Computed values

gaseous Si(nPr)(OMe)3, name: trimethoxy(propyl)silane / G0W0@ωB97X-D3(BJ)//ωB97X-D3(BJ) / binding energy of occupied level 13 (counted from the highest, with levels of like energy grouped) 15.5 eV / binding energy of occupied level 14 (counted from the highest, with levels of like energy grouped) 15.8 eV / binding energy of occupied level 15 (counted from the highest, with levels of like energy grouped) 15.9 eV / binding energy of occupied level 16 (counted from the highest, with levels of like energy grouped) 16.5 eV / binding energy of occupied level 17 (counted from the highest, with levels of like energy grouped) 16.5 eV / binding energy of occupied level 18 (counted from the highest, with levels of like energy grouped) 17.8 eV
gaseous Zr(GeH3)(NMe2)3, name: tris(dimethylamido)(germyl)zirconium / G0W0@ωB97X-D3(BJ)//ωB97X-D3(BJ) (remark: not checked against measurements) / binding energy of occupied level 13 (counted from the highest, with levels of like energy grouped) 23.0 eV / binding energy of occupied level 14 (counted from the highest, with levels of like energy grouped) 27.1 eV / binding energy of occupied level 15 (counted from the highest, with levels of like energy grouped) 35.9 eV